Simulation summary

## MgPb2SnTe4 in P2/m
DFT (PBEsol) results
remark: doubtful: the gap is so narrow that the bands may be crossed or inverted
calculated lowest direct bandgap: 0.271 eV

## B2CSe in I-42d, lattice parameters set to B2CS values
DD-r²SCANH results
calculated lowest direct bandgap: 1.667 eV

## BaSrNBr in R3m
vdW-DF2 results
calculated lowest direct bandgap: 1.829 eV

## RhPTe in P213
DSH results
calculated lowest direct bandgap: 1.530 eV

## Ga2Al3P4As in Imm2, +2.4% biaxial strain in the (010) plane
HISS results
calculated lowest direct bandgap: 2.422 eV

## B3N2P in I-4m2, ε_biax = +1.5% in the (110) plane, all other strains zero
GFN1-xTB (tight binding) results
calculated lowest direct bandgap: 3.738 eV

## RbCsBr2 in R-3m
HSE06 hybrid DFT results
calculated lowest direct bandgap: 5.386 eV

## BaSrAl4S4Se4 in C222, 2 GPa
r2SCAN meta-GGA results
calculated lowest direct bandgap: 3.822 eV

## Mg6NPSb2 in Fm-3m, lattice parameters set to Mg6NPBi2 values
DD-r²SCANH results
calculated lowest direct bandgap: 1.403 eV

## Ca2HgO3 in R-3m
HSE06 hybrid DFT results
calculated lowest direct bandgap: 3.929 eV

## Na2HgO2 in I4/mmm, ε = -1.5% along [100], all other strain components zero
rVV10 results
calculated lowest direct bandgap: 1.673 eV

## MgCdTe2 in I-42d
DFT (PBEsol) results
calculated lowest direct bandgap: 1.499 eV

## SrBeSbH in P3m1
DFT (PBEsol) results
calculated lowest direct bandgap: 2.080 eV

## monoclinic HfMo2O8 in C2/c, ε_biax = +2% in the (001) plane, all other strains zero
HSE06 hybrid DFT results
calculated lowest direct bandgap: 4.492 eV
E_strained − E_unstrained: 7.999 meV atom⁻¹
mean in-plane normal stress in the tension-positive convention: 4.708 GPa

## Sr2TaNbO7 in Cm
DFT (PBEsol) results
calculated lowest direct bandgap: 4.348 eV

## Sr2Mn2OTe2F2 in I4/mmm, -1.5% [110] uniaxial strain
HSE06 hybrid DFT results
calculated lowest direct bandgap: 2.715 eV
maximum local spin moment: 4.250 μB
E_strained − E_unstrained: 1.424 meV atom⁻¹
uniaxial tensile stress (negative in compression): -1.500 GPa